compound & case & method & remark & BE(Al 2p3/2) relative to the Fermi edge with single-line experimental calibration [eV] & EB(Al 2p3/2) − EB(substrate Al 2p3/2) [eV] & initial-state part of BE(Al 2p3/2) − BE(substrate Al 2p3/2) [eV] & ΔBE_final(Al 2p3/2) vs. substrate peak [eV] \\
\hline
adsorbate-free Al (111) facet & surface Al atom (bonded to 6 Al, and to F of the adsorbate; 0.4 Å above the adsorbate-free surface's top heavy atom; one of 2 alike) beside reacted MoF6 (split into F4Mo (on Al) and 2 × F (on Al)), coverage 0.91 per nm² & r²SCAN ΔSCF on r²SCAN+rVV10 geometries & its lab check passed, but had no case like this; other products may be lower & 73.28 & 0.63 & 0.52 & 0.11 \\